First-principles data

lanthanum magnesium antimonide (LaMg₃Sb₃) (R-3) by r2SCAN+rVV10 → rms displacement at 298 K (La, c) 0.096 Å, rms displacement at 298 K (La, perpendicular to c) 0.097 Å, rms displacement at 298 K (Mg, c) 0.117 Å, rms displacement at 298 K (Mg, perpendicular to c) 0.113 Å, rms displacement at 298 K (Sb, c) 0.104 Å, rms displacement at 298 K (Sb, perpendicular to c) 0.100 Å
CaY2Ge4O12 (Cmme) by r2SCAN meta-GGA → rms displacement at 298 K (Ge, a) 0.067 Å, rms displacement at 298 K (Ge, b) 0.070 Å, rms displacement at 298 K (Ge, c) 0.066 Å, rms displacement at 298 K (O, a) 0.087 Å, rms displacement at 298 K (O, b) 0.089 Å, rms displacement at 298 K (O, c) 0.086 Å
iridarsenite (iridium diarsenide) (P2₁/c) by r2SCAN meta-GGA → rms displacement at 298 K (Ir, a) 0.051 Å, rms displacement at 298 K (Ir, b) 0.049 Å, rms displacement at 298 K (Ir, c) 0.049 Å, rms displacement at 298 K (As, a) 0.058 Å, rms displacement at 298 K (As, b) 0.056 Å, rms displacement at 298 K (As, c) 0.057 Å
strontium tungsten fluoride (SrWF₆) (P-1) by r2SCAN+U → rms displacement at 298 K (F, a) 0.145 Å, rms displacement at 298 K (F, b) 0.140 Å, rms displacement at 298 K (F, c) 0.149 Å
Ba(OCN)I (Pnma) by r2SCAN meta-GGA → rms displacement at 298 K (I, a) 0.133 Å, rms displacement at 298 K (I, b) 0.131 Å, rms displacement at 298 K (I, c) 0.131 Å
cesium copper oxide (CsCuO₂) (Cmcm) by r2SCAN meta-GGA → rms displacement at 298 K (Cs, a) 0.152 Å, rms displacement at 298 K (Cs, b) 0.141 Å, rms displacement at 298 K (Cs, c) 0.161 Å, rms displacement at 298 K (Cu, a) 0.143 Å, rms displacement at 298 K (Cu, b) 0.120 Å, rms displacement at 298 K (Cu, c) 0.084 Å
Rb2(OH)Br (P21/m) by r2SCAN+rVV10 → rms displacement at 298 K (Rb, a) 0.175 Å, rms displacement at 298 K (Rb, b) 0.160 Å, rms displacement at 298 K (Rb, c) 0.153 Å, rms displacement at 298 K (O, a) 0.175 Å, rms displacement at 298 K (O, b) 0.154 Å, rms displacement at 298 K (O, c) 0.172 Å
Co3V2O8 (Cmc21) by r2SCAN+U → rms displacement at 298 K (Co, a) 0.069 Å, rms displacement at 298 K (Co, b) 0.081 Å, rms displacement at 298 K (Co, c) 0.073 Å, rms displacement at 298 K (V, a) 0.067 Å, rms displacement at 298 K (V, b) 0.061 Å, rms displacement at 298 K (V, c) 0.063 Å
calcium magnesium selenide (CaMg₅Se₆) (C2/m) by r2SCAN meta-GGA → rms displacement at 298 K (Se, a) 0.089 Å, rms displacement at 298 K (Se, b) 0.089 Å, rms displacement at 298 K (Se, c) 0.090 Å
perovskite CaZrS3 (Pnma) by r2SCAN meta-GGA → rms displacement at 298 K (S, a) 0.094 Å, rms displacement at 298 K (S, b) 0.102 Å, rms displacement at 298 K (S, c) 0.100 Å
Li3NbO4 (Pmn21) by r2SCAN meta-GGA → rms displacement at 298 K (O, a) 0.091 Å, rms displacement at 298 K (O, b) 0.094 Å, rms displacement at 298 K (O, c) 0.101 Å
copper magnesium scandium selenide (CuMgScSe₃) (Cmcm) by r2SCAN meta-GGA → rms displacement at 298 K (Sc, a) 0.099 Å, rms displacement at 298 K (Sc, b) 0.107 Å, rms displacement at 298 K (Sc, c) 0.113 Å, rms displacement at 298 K (Se, a) 0.108 Å, rms displacement at 298 K (Se, b) 0.096 Å, rms displacement at 298 K (Se, c) 0.103 Å
KSCN (Pbcm) by r2SCAN meta-GGA → rms displacement at 298 K (N, a) 0.165 Å, rms displacement at 298 K (N, b) 0.163 Å, rms displacement at 298 K (N, c) 0.207 Å, rms displacement at 298 K (S, a) 0.158 Å, rms displacement at 298 K (S, b) 0.153 Å, rms displacement at 298 K (S, c) 0.197 Å
Rb₄HgBi₂ intermetallic (R-3m) by r2SCAN+rVV10 → rms displacement at 298 K (Rb, c) 0.230 Å, rms displacement at 298 K (Rb, perpendicular to c) 0.199 Å, rms displacement at 298 K (Hg, c) 0.172 Å, rms displacement at 298 K (Hg, perpendicular to c) 0.191 Å, rms displacement at 298 K (Bi, c) 0.171 Å, rms displacement at 298 K (Bi, perpendicular to c) 0.197 Å
ε-NiIn (P6/mmm) by r2SCAN meta-GGA → rms displacement at 298 K (Ni, c) 0.075 Å, rms displacement at 298 K (Ni, perpendicular to c) 0.079 Å, rms displacement at 298 K (In, c) 0.087 Å, rms displacement at 298 K (In, perpendicular to c) 0.086 Å
Cs2Sn(IO3)6 (R-3) by r2SCAN meta-GGA → rms displacement at 298 K (Cs, c) 0.117 Å, rms displacement at 298 K (Cs, perpendicular to c) 0.130 Å, rms displacement at 298 K (Sn, c) 0.096 Å, rms displacement at 298 K (Sn, perpendicular to c) 0.092 Å, rms displacement at 298 K (I, c) 0.107 Å, rms displacement at 298 K (I, perpendicular to c) 0.099 Å
Li₄NCl (R-3m) by r2SCAN meta-GGA → rms displacement at 298 K (Li, c) 0.137 Å, rms displacement at 298 K (Li, perpendicular to c) 0.125 Å, rms displacement at 298 K (N, c) 0.095 Å, rms displacement at 298 K (N, perpendicular to c) 0.087 Å, rms displacement at 298 K (Cl, c) 0.129 Å, rms displacement at 298 K (Cl, perpendicular to c) 0.108 Å
LaPdIn2 (Cmcm) by r2SCAN meta-GGA → rms displacement at 298 K (In, a) 0.104 Å, rms displacement at 298 K (In, b) 0.107 Å, rms displacement at 298 K (In, c) 0.092 Å
rubidium potassium manganese fluoride (RbK₂Mn₂F₇) (I4/mmm) by r2SCAN+U → rms displacement at 298 K (F, c) 0.139 Å, rms displacement at 298 K (F, perpendicular to c) 0.158 Å
Sc4N2S3 (C2/m) by r2SCAN meta-GGA → rms displacement at 298 K (S, a) 0.077 Å, rms displacement at 298 K (S, b) 0.071 Å, rms displacement at 298 K (S, c) 0.082 Å
InAgP₂Se₆ (P-31c) by r2SCAN+rVV10 → rms displacement at 298 K (Ag, c) 0.279 Å, rms displacement at 298 K (Ag, perpendicular to c) 0.179 Å, rms displacement at 298 K (In, c) 0.157 Å, rms displacement at 298 K (In, perpendicular to c) 0.112 Å, rms displacement at 298 K (P, c) 0.126 Å, rms displacement at 298 K (P, perpendicular to c) 0.096 Å
SnRb₂SbH (P2₁/m) by r2SCAN+rVV10 → rms displacement at 298 K (Sb, a) 0.153 Å, rms displacement at 298 K (Sb, b) 0.138 Å, rms displacement at 298 K (Sb, c) 0.171 Å, rms displacement at 298 K (H, a) 0.207 Å, rms displacement at 298 K (H, b) 0.209 Å, rms displacement at 298 K (H, c) 0.279 Å
strontium calcium telluride (Sr₂CaTe₃) (P-3m1) by r2SCAN+rVV10 → rms displacement at 298 K (Sr, c) 0.108 Å, rms displacement at 298 K (Sr, perpendicular to c) 0.105 Å, rms displacement at 298 K (Ca, c) 0.110 Å, rms displacement at 298 K (Ca, perpendicular to c) 0.111 Å, rms displacement at 298 K (Te, c) 0.103 Å, rms displacement at 298 K (Te, perpendicular to c) 0.103 Å
lithium strontium gallium nitride (LiSrGaN₂) (C2/m) by r2SCAN meta-GGA → rms displacement at 298 K (Li, a) 0.097 Å, rms displacement at 298 K (Li, b) 0.106 Å, rms displacement at 298 K (Li, c) 0.118 Å, rms displacement at 298 K (Sr, a) 0.084 Å, rms displacement at 298 K (Sr, b) 0.099 Å, rms displacement at 298 K (Sr, c) 0.081 Å